Computed values

1. ZnRe2O8 (P-3m1): the RPA on parting layers (on PBEsol's orbitals, with r2SCAN+rVV10's spacing and relaxation) exfoliation energy in the random phase approximation 20.7 meV/Å^2
2. intermetallic PdIn3 (Cmcm, orthorhombic): DFT (r2SCAN) mass density 8.62 g/cm³, energy above the lowest-energy combination of other phases 46 meV atom⁻¹, cohesive energy 3.16 eV atom⁻¹, DOS at the Fermi level 0.30 per eV per atom
3. intermetallic U2Al(10-11) slab (P6/mmm, hexagonal): DFT (r2SCAN) surface energy σ 1.41 J/m^2
4. LiTh2Si2 (P4/mbm), (201) surface: DFT (r2SCAN) vacuum work function 3.33 eV
5. Ca3Pt2Si2 (Pbcm), (210) surface: DFT (r2SCAN) surface energy σ 1.04 J/m^2
6. SrPtCd2 (Cmcm): r2SCAN+rVV10 bulk modulus 60 GPa
7. Ag16GaAl15Te8Se24 (P1): HSEsol E_f -0.66 eV atom⁻¹
8. intermetallic Nd5Pd2Bi(001) slab (I4/mcm, tetragonal): DFT (r2SCAN) surface energy σ 0.73 J/m^2